Calculated properties

1. bond-breaking step H₂O* → OH* + hydrogen adatom on molybdenum (321) with a preadsorbed CO density of 9.0 nm⁻², 1.11 nm² surface supercell: optB88-vdW//rev-vdW-DF2 (remark: the same calculation in rev-vdW-DF2 missed its lab check on clean surfaces' barriers; the layer rearranges into a higher form than its reference, and a lower one may exist; the layer has a lower arrangement that the search missed; the search may have missed a lower arrangement of the layer) forward barrier E_a,fwd, referenced to the adsorbed reactant 1.10 eV